Computed values

According to LDA, CrZn7Ir in Imm2 (remark: doubtful: it includes the strain energy of another functional's geometry) has an energy of mixing ΔE_mix (reference states: CrIr8 and CrZn8, both in space group I4/mmm) of -59.38 meV/atom.